Computed values

* Ge5Si4C3 (Pm), +3.6% shear strain between [001] and [010]: rMS-RPBEl calculated E<sub>g</sub> 0.0 eV